DFT results

According to GGA-PBE, Rb2SnI6 (space group Fm-3m) (+1.2% biaxial strain in the (001) plane) has a volumetric mass density of 4.128 g/cm^3, a mean nearest-neighbour distance of 3.191 Å, a shortest I–neighbor distance in the first coordination shell of 2.897 Å, a longest I–X distance (X = first-shell neighbor) of 2.909 Å and an out-of-plane strain normal to (001) of -1.483 %. According to optB88-vdW, TaWSSe₃ (space group P3m1) (uniaxially strained by -4.5% along [11-20]) has a theoretical band gap of 0.00 eV. According to GGA-PBE, full-Heusler MnRu₂Si (ε_biax = +3% in the (001) plane) has a density of states N(E) averaged over approximately E_F ± 0.2 eV of 0.582 states/eV per atom, an avg. Fermi velocity v_F of 2.925 10⁵ m/s, a spin polarization ratio near the Fermi energy of 94.61 % and a maximum spin magnetic moment on a single atom of 2.868 μ_B. At the r²SCAN level, Ta (space group Im-3m) shows a density of states N(E) averaged over approximately E_F ± 0.2 eV of 1.256 states/eV per atom and an avg. Fermi velocity v_F of 6.176 10⁵ m/s. At the DFT-LDA level, Ca₂BiTaO₆ (space group P4/mmm) shows a volumetric mass density of 6.540 g/cm^3, a mean nearest-neighbour distance of 2.199 Å, a unit-cell parameter a of 4.160 Å, a lattice constant c of 8.305 Å and a ⟨d_NN⟩ (Ca site, 12-fold coordination) of 2.941 Å. At the BLYP level, TiNiGe (space group Pnma) (ε_biax = +2.4% in the (010) plane) shows an atomic volume of 15.0 Å³/atom. According to PET-OMat-S+D3(BJ) (machine-learned potential), 1T-SnSSe has a compression modulus of 35 GPa. At the optB88-vdW level, ordered CoGe₀.₅Si₀.₅ (space group P2₁/m) shows a density of states N(E) averaged over approximately E_F ± 0.2 eV of 0.611 states/eV per atom, a spin polarization ratio near the Fermi energy of -23.13 % and a maximum spin magnetic moment on a single atom of 0.328 μ_B. According to GGA-PBE, MoAu₇ (space group Im-3m) has a net magnetic moment μ of 0.47 μ_B/atom. According to r²SCAN, ordered WGe₀.₂₅Si₁.₇₅ (space group Pm) has a density of states N(E) averaged over approximately E_F ± 0.4 eV of 0.114 states/eV per atom. According to vdW-DF, CuAu-ordered In₀.₅Ga₀.₅Sb (space group P-4m2) has a theoretical band gap of 0.00 eV. In experiments on In0.5Ga0.5Sb (alloy, F-43m), the band gap is 0.43 eV. At the MACE-MPA-0 (machine-learned potential) level, ordered Sn₀.₁Si₀.₄Ge₀.₅ (space group R3m) (ε_biax = +2% in the (11-20) plane) shows an atomic volume of 23.7 Å³/atom.